DFT results

With HSE06 hybrid DFT, we obtain for P substitutional at the W site of freestanding single-layer 2H-WSe<sub>2</sub> (remark: not checked against measurements) a formation energy when neutral (from black P and bcc W) of 4.65 eV.

With HSE06 hybrid DFT, we obtain for Hf_Mo + H adatom pair in a suspended 2H-MoSe<sub>2</sub> monolayer (remark: the same atoms are lower as another defect; not checked against measurements) a formation energy when neutral (from hcp Hf, H2 gas and bcc Mo) of -0.04 eV.

With r²SCAN+rVV10, we obtain for Nb on Mo's site beside O on Te's site in free-standing monolayer 2H-MoTe2 (remark: a lower bound, as the guest's own compounds aren't counted; not checked against measurements) a formation energy when neutral (Mo-rich, with Nb from bcc Nb and O from O2 gas) of -3.12 eV and a formation energy when neutral (Te-rich, with Nb from bcc Nb and O from O2 gas) of -3.45 eV.

With r²SCAN+rVV10, we obtain for Se on S's site beside a vacancy of S in the same plane in free-standing monolayer 2H-MoS2 (remark: not checked against measurements) a formation energy when neutral (from solid Se and α-S) of 3.32 eV.

With r²SCAN+rVV10, we obtain for intralayer Nb interstitial in free-standing monolayer 2H-WS<sub>2</sub> (remark: the same atoms are lower as another defect; not checked against measurements) a formation energy when neutral (from bcc Nb) of 5.15 eV.